Compound  Space group  Method  Remark  Result
Sb4NBr  P3m1  rev-vdW-DF2  -  enthalpy of formation 0.17 eV/atom
trigonal ScGe2SbS5  P3m1  LDA  -  directionally averaged hole effective mass (harmonic mean) 0.558 m_e
orthorhombic CoPtGeSi  Pmn21  LDA  -  density 10.82 g/cm3; nearest-neighbor distance averaged over all atoms 2.331 Å; cell parameter a 3.471 Å; b-axis length 5.278 Å; c-axis lattice parameter 5.944 Å; mean distance between the platinum site and the 10 closest atoms 2.594 Å
In4B4As3Bi5  Pmm2  PET-MAD-S 1.6 (machine-learned potential)  doubtful: it relaxed to a cell whose proportions differ from the given one's by over 8%  enthalpy of formation 0.40 eV/atom